I substituting for Se (site 6 of 8) in TiVSn2Se8 in P1 (1 in 16) was studied in rVV10, where its average DOS within approximately ±0.4 eV of the Fermi level equals 0.478 states/eV per atom, its spin polarization around the Fermi energy equals 25.97 %, its net magnetic moment of the simulation cell (spin only) equals 2.126 Bohr magnetons and its maximum spin magnetic moment on a single atom equals 1.176 Bohr magnetons.
Within PBEsol, Hf₄N₇TiV₂ in R3m, rhombohedral (remark: not the ground state; doubtful) is found to have an average DOS within approximately ±0.4 eV of the Fermi level of 0.487 states/eV per atom.
A Cr-for-Ir substitution in D019 Ir₃Mo (1 in 18) was studied in HSE06, where its average DOS within approximately ±0.4 eV of the Fermi level equals 0.407 states/eV per atom.
Within OFR2, Al₃As₂GaN₂ in Pm, monoclinic is found to have an average DOS within approximately ±0.4 eV of the Fermi level of 0.045 states/eV per atom.
Within rMS-RPBEl, a neutral Ta-on-Cr antisite in CrFe₃Ta₂ in R3̄m, rhombohedral (24-atom cell) (remark: doubtful) is found to have an average DOS within approximately ±0.4 eV of the Fermi level of 1.047 states/eV per atom, a spin polarization around the Fermi energy of -12.80 %, a net magnetic moment of the simulation cell (spin only) of 13.42 Bohr magnetons and a maximum spin magnetic moment on a single atom of 1.609 Bohr magnetons.
A Sn-for-Al substitution (10-fold site) in Al₅Ni in I4/mcm, tetragonal (1 in 40) was studied in r2SCAN, where its average DOS within approximately ±0.4 eV of the Fermi level equals 0.268 states/eV per atom.
Ca3CuN2O in P4/mmm was studied in r²SCAN+rVV10, where its average DOS within approximately ±0.4 eV of the Fermi level equals 0.446 states/eV per atom.
Within LDA, AgCa₃Mg₂ in P4/mmm, tetragonal is found to have an average DOS within approximately ±0.4 eV of the Fermi level of 0.801 states/eV per atom.
S₃SeSnW in C2/m, monoclinic was studied in vdW-DF, where its average DOS within approximately ±0.4 eV of the Fermi level equals 0.420 states/eV per atom.
Within GAM, a neutral O interstitial in Sr4TaTi3O12 in Im-3m (40-atom cell) is found to have an average DOS within approximately ±0.4 eV of the Fermi level of 0.050 states/eV per atom.
A neutral B vacancy in CaPt6B2 in P-31m (27-atom cell) was studied in PBEsol, where its average DOS within approximately ±0.4 eV of the Fermi level equals 0.364 states/eV per atom.
CoNb₃S₆ in P6₃22, hexagonal was studied in r2SCAN, where its average DOS within approximately ±0.4 eV of the Fermi level equals 0.418 states/eV per atom.
La₂PSe in C2/c, monoclinic was studied in HISS, where its average DOS within approximately ±0.4 eV of the Fermi level equals 0.310 states/eV per atom.
Within r2SCAN, a Ni-for-Pd substitution (site 1 of 5) in AlPd₁₄Zn in P4/mmm, tetragonal (1 in 28) is found to have an average DOS within approximately ±0.4 eV of the Fermi level of 1.126 states/eV per atom.
Within HSE06+D3(BJ), Se₄TiZr in P2/m, monoclinic is found to have an average DOS within approximately ±0.4 eV of the Fermi level of 0.092 states/eV per atom.
Cd substituting for In (site 2 of 2) in Zr3In in P63/mmc (1 in 8) was studied in r2SCAN, where its average DOS within approximately ±0.4 eV of the Fermi level equals 0.926 states/eV per atom.
Within LDA, a neutral native Ti interstitial in C₄MoTi₇ in R3m, rhombohedral (24-atom cell) is found to have an average DOS within approximately ±0.4 eV of the Fermi level of 0.634 states/eV per atom.
Within rev-vdW-DF2, a P-for-S substitution (site 3 of 4) in PtSSe in P3m1, trigonal (8.33% P) is found to have an average DOS within approximately ±0.4 eV of the Fermi level of 0.206 states/eV per atom.
Substitutional Sb in tellurium in Pm3̄m, cubic (1 in 64) was studied in r²SCAN+rVV10, where its average DOS within approximately ±0.4 eV of the Fermi level equals 0.565 states/eV per atom.
BaFeO₃ in Pm3̄m, cubic was studied in HSE06, where its average DOS within approximately ±0.4 eV of the Fermi level equals 0.088 states/eV per atom, its spin polarization around the Fermi energy equals 98.04 % and its maximum spin magnetic moment on a single atom equals 3.664 Bohr magnetons.
Within HSE06, Au4In3Sb in I4/mmm (remark: doubtful) is found to have an average DOS within approximately ±0.4 eV of the Fermi level of 0.298 states/eV per atom.
Within LDA, Sn substituting for Zr (next to 6 Te) in Zr3Se2Te4 in P-3m1 (1 in 12) is found to have an average DOS within approximately ±0.4 eV of the Fermi level of 0.344 states/eV per atom.
Within rVV10, a Cd-for-In substitution (site 1 of 2) in In₃Te₄ in R3̄m, rhombohedral (1 in 12) (remark: doubtful) is found to have an average DOS within approximately ±0.4 eV of the Fermi level of 0.344 states/eV per atom.
An In-for-Sn substitution in IrSnSrZn in R3m, rhombohedral (1 in 8) was studied in r2SCAN, where its average DOS within approximately ±0.4 eV of the Fermi level equals 0.434 states/eV per atom.
A neutral Y-on-Al antisite (5-fold site) in Y2PdAuAl4 in Amm2 (32-atom cell) was studied in AM05, where its average DOS within approximately ±0.4 eV of the Fermi level equals 0.391 states/eV per atom.
Within r2SCAN, a neutral Sc monovacancy in AgGaSc in P6̄m2, hexagonal (36-atom cell) is found to have an average DOS within approximately ±0.4 eV of the Fermi level of 0.528 states/eV per atom.
Within optB88-vdW, C₄HfMoZr₂ in P1̄, triclinic is found to have an average DOS within approximately ±0.4 eV of the Fermi level of 0.338 states/eV per atom.
A neutral In monovacancy (site 3 of 4) in Ga₂In₉Mg in P4/mmm, tetragonal (24-atom cell) was studied in LDA, where its average DOS within approximately ±0.4 eV of the Fermi level equals 0.464 states/eV per atom.
Within r2SCAN, Al₂Nb₂Ti in P4/mbm, tetragonal is found to have an average DOS within approximately ±0.4 eV of the Fermi level of 0.725 states/eV per atom.
Within BEEF-vdW, an In-for-Al substitution (next to 6 Al, 2 Cu, 4 Ni and 2 Pt) in Al₆Cu₃Ni₂Pt in I4mm, tetragonal (4.17% In) is found to have an average DOS within approximately ±0.4 eV of the Fermi level of 0.277 states/eV per atom.
A neutral H interstitial in Fe2Co5Ni5 in C2/m (36-atom cell) was studied in vdW-DF-cx, where its average DOS within approximately ±0.4 eV of the Fermi level equals 1.052 states/eV per atom, its spin polarization around the Fermi energy equals -56.89 %, its net magnetic moment of the simulation cell (spin only) equals 49.28 Bohr magnetons and its maximum spin magnetic moment on a single atom equals 2.710 Bohr magnetons.
Within vdW-DF-C09, HfRe₂ in P6₃/mmc, hexagonal is found to have an average DOS within approximately ±0.4 eV of the Fermi level of 0.865 states/eV per atom.